Formula & Space group & System & Theory & Remark & Computed band gap [eV] & measured \\
\hline
Mg5VO6 & C2/m & - & MVS & - & 1.8 & - \\
AgNiCo3Nb & Cc & - & PBEsol & - & 0.0 & - \\
orthorhombic TiLaO3 & - & +4.5% shear strain between [010] and [001] & r2SCAN & - & 0.0 & unstrained TiLaO3 (orthorhombic perovskite, Pbnm, Pnma): band gap 0.2 eV \\
Hf2MgN & C2/m & - & HSE12 & - & 0.0 & - \\
AlV5C2 & Immm & - & PBEsol & - & 0.0 & - \\
PdPtFe3Mn & Pmm2 & - & PBEsol+DMFT & - & 0.0 & - \\
VInO4 & Cmcm & +3% biaxial strain in the (001) plane, other dimensions held & DD-r2SCANH & - & 5.8 & - \\
In5P2Bi2Sb & C2 & -0.75% biaxial strain in the (001) plane & SG4 & - & 0.0 & - \\
Cu2AgSb4 & R-3m & - & PBEsol & - & 0.0 & - \\
Pb3Sb2O8 & C2/m & - & GLLB-SC & - & 3.5 & - \\
BiInNa2Cl6 & R3 & - & HSE06 & - & 3.8 & - \\
Ga2Mg2O5 & P63/mmc & - & RS-DDH & - & 5.0 & - \\
W4S6TeSe & P1 & - & TM & - & 1.0 & - \\
GeBiSe3 & R-3 & - & HSE06+D3 & doubtful: two programs disagree under rev-vdW-DF2 & 1.1 & - \\
Nb2Zr2Ge3 & C2/m & +2.25% biaxial strain in the (001) plane, other dimensions held & HISS+SOC & - & 0.0 & - \\
C6N12O16 & P21/c & - & DD-PBE0 & - & 6.0 & - \\
Bi3ScSb2Se9 & P3m1 & - & PBE0 & - & 1.2 & - \\
C10H5ClO3 & P-1 & - & HSE06+D3 & - & 4.0 & - \\
ZrHf5C2P2 & Amm2 & +1.5% biaxial strain in the (100) plane & HSE06 & - & 0.0 & - \\
Zr3Co4Ge2Si2 & Immm & - & mBEEF & - & 0.0 & - \\
Bi2InAu2 & P63/mmc & - & LDA & - & 0.0 & - \\
ZrBa2GeO6 & P4/mmm & - & HSE12s & - & 4.9 & - \\
AuLaO2 & Pnnm & +1% biaxial strain in the (010) plane & HSE06 & - & 3.5 & - \\
TaCaBa2O6 & C2/m & -0.5% biaxial strain in the (001) plane & BLYP & - & 0.0 & - \\